crystal, system, functional, remark, result
the gas-phase dissociation GeH3Me → GeH2Me + H, -, B2GP-PLYP-D3(BJ)//ωB97X-D3(BJ), not checked against measurements, dissociation energy at 0 K 3.54 eV
clean C54 TiSi2(001) surface, "Cl atom (in ClMoO2; bonded to Mo, and to Ti of the surface) of reacted MoO2Cl2 (split into ClMoO2 (on Si and Ti) and Cl (on Ti)), coverage 0.64 × 10¹⁴ cm⁻²", r2SCAN ΔSCF on r2SCAN+rVV10 geometries, "its lab check passed, but had no case like this; the thin slab distorts; the surface is metastable, as it has a lower form; other products may be lower", "binding energy of the Cl 2p3/2 photoemission line (zero at the Fermi level, calibrated using one measured line) 199.18 eV"
SF6 on unpassivated amorphous InGaZnO4, 0.86 intact molecules per nm², r2SCAN+rVV10, "not checked against measurements; one small patch, and a learned potential made the glass", "energy of adsorption, negative when adsorption is favorable -0.49 eV"
gas-phase reaction BH2(tBu) → BH3 + Me2C=CH2, -, ωB97M(2)//PBE0-D3(BJ), the same calculation in ωB97M-V missed its lab check; the saddle lies below the separated products, "HTS − H_reactants at 298 K, single step 75.8 kJ mol⁻¹"
gas-phase reaction WO2Br2 → WOBr2 + O, -, optB88-vdW//PBE0-D3(BJ), not checked against measurements; a ground state's spin is unsure, ΔH_298K of reaction 730.7 kJ mol⁻¹
acac* + CH3CH2OH* → Hacac* + CH3CH2O* on Rh(111), "Hacac: acetylacetone (enol), acac: acetylacetonate", optB88-vdW//rev-vdW-DF2, the same calculation in rev-vdW-DF2 missed its lab check; a lower minimum lies just before the saddle, reaction barrier referenced to the separately adsorbed reactants 0.13 eV
monoclinic zirconium dioxide, -, rev-vdW-DF2, -, energy change on transforming this structure into a Pnma polymorph 0.027 eV atom⁻¹; energy change on transforming this structure into a Pbca polymorph 0.009 eV atom⁻¹
amorphous HfO2 surface bearing 6.7 OH groups per nm², "reaction O-H* + HfCp(NMe2)3 → O-Hf(C5H5)(NMe2)2* + HNMe2 (HfCp(NMe2)3 = (cyclopentadienyl)tris(dimethylamido)hafnium) at a full inhibitor layer of (dimethylamino)trimethylsilane (bound by SiMe3(NMe2) + H* → SiC3H9* + C2H7N; 2.5 per nm²), 1.19 nm² surface unit cell", rev-vdW-DF2//r2SCAN+rVV10, "not checked against measurements; a surface atom is drawn up, over an unknown barrier; one patch of a glass that a learned potential made; other bonds change too; the separated products may be too high", reaction energy from the separated reactants to the separated products 0.22 eV